First-principles data

WC gives trigonal SrCaAu2Bi2 (space group P3m1) (superlattice with 2/2 periodicity) (remark: doubtful: it includes the strain energy of another functional's geometry) a formation energy of -0.7 eV per atom. SG4 predicts that tetragonal SrZn2Bi2 (space group I4/mmm) (remark: doubtful: it includes the strain energy of another functional's geometry) has a formation energy of -0.3 eV per atom.